Q: What does DFT-r2SCAN give for ScGaO3 (P63cm)?
A: The lattice thermal conductivity in its best direction at 300 K by the Boltzmann equation in r2SCAN is 13.39 W/(m K).

Q: What does DFT-r2SCAN give for rhombohedral NbTaLi$_{2}$O$_{6}$ (No. 146)?
A: The lattice thermal conductivity in its best direction at 300 K by the Boltzmann equation in r2SCAN is 5.87 W/(m K).

Task: estimate the DFT-r2SCAN result for monoclinic ZnAg$_{2}$SiSe$_{2}$S$_{2}$ (No. 5).
Answer: lattice thermal conductivity in its best direction at 300 K by the Boltzmann equation in r2SCAN 0.76 W/(m K)

Q: What does r2SCAN+rVV10 give for RbK2Au3P2 (R-3m)?
A: The lattice thermal conductivity in its best direction at 300 K by the Boltzmann equation in r2SCAN is 0.78 W/(m K).